PET-OMAD-S (machine-learned potential) run on trigonal In4Ga3BSb8 (P3m1) finished: elastic constant C44 = 18.88 GPa, highest zone-centre vibration of the computed cell = 469.3 cm⁻¹, energy of mixing from InBSb2 and InGaSb2 in the P3m1 structure = -0.417 meV/atom, Poisson's ratio (Hill average) = 0.303, Vickers hardness (empirical estimate) = 3.218 GPa, longitudinal speed of sound in a polycrystal = 3.621 km/s